First-principles data

Within HSE, Rb2GdYS4 (space group R-3m) is found to have a calculated smallest direct gap of 3.28 eV.
In experiments on BeTe (F-43m), the band gap is 2.8 eV (indirect). zinc-blende beryllium telluride was studied in G0W0 with spin-orbit coupling, where its calculated electronic band gap equals 2.96 eV.
MgSb2Te4 (space group R-3m) was studied in HSE, where its calculated smallest direct gap equals 0.76 eV.
Within r²SCAN+rVV10, TiNbTe4 (space group P2/c) is found to have a calculated electronic band gap of 0.00 eV.
trigonal Re2AgB3 (space group P-3m1) was studied in GGA-PBEsol, where its ΔE_f equals -0.31 eV/atom.
Ba3Sn2O5S2 (space group I4/mmm) was studied in r²SCAN+rVV10, where its volume equals 17.8 Å3/atom.
monoclinic Na2FeRhO4 (space group P2/m) (gap: HSE06, wavelength: 193, thickness: 500) was studied in r²SCAN+U, where its calculated Kane energy at the minimum direct band gap equals 0.07 eV.
cubic LiCu3(2 2 1) (space group Pm-3m) was studied in r²SCAN, where its surface energy γ equals 1.38 J/m^2.
rhombohedral CaSnN2 (space group R-3m) (wavelength: 355, thickness: 2000, diameter: 50, bias: 3, gap: HSE06, bands: semilocal, electron mobility: 240, hole mobility: 23, shift: 0.3) was studied in HSE06, with r²SCAN's spin-orbit correction and a shift set by hand (remark: with an input set by hand), where its calculated photodiode E_g equals 3.15 eV.
hexagonal ThNb3O6(11-20) (space group P6322) was studied in r²SCAN, where its surface energy γ equals 1.42 J/m^2.
Within Boltzmann equation in PET-MAD, on a structure that the potential relaxed and DFT didn't, tetragonal LiGaGe2N4 (space group I-42m) (temperature: 300) is found to have an average phonon thermal conductivity at 300 K from Boltzmann transport with an ML potential of 72.84 W/m-K, a κ_ph at 300 K along the most thermally conductive direction, from the BTE using a machine learning potential (MLP) of 74.52 W/m-K, a κ_L along the lowest-κ direction at 300 K (MLIP, BTE) of 69.48 W/m-K, a MLIP-based Boltzmann-transport lattice thermal conductivity anisotropy (highest/lowest direction) at 300 K of 1.07, an average isotopically pure lattice thermal conductivity at 300 K (BTE, machine-learning potential) of 82.76 W/m-K and a mean frequency-normalised phonon linewidth at 300 K from MLIP-based Boltzmann transport of 0.31 %.
rhombohedral Ni2Zr3S6 (space group R3) was studied in r²SCAN+rVV10, without spin-orbit coupling, at 300 K, where its electron density-of-states effective mass equals 2.76 m0 and its hole density-of-states effective mass equals 0.69 m0.